| crystal | space group | system | theory | computed direct band gap [eV] |
|---|---|---|---|---|
| Mg2Cd3S4Te | R3m | (11-20) surface, 8.3 Å film | HISS | 2.860 |
| half-Heusler PdZrGe | F-43m | - | r2SCAN meta-GGA | 1.471 |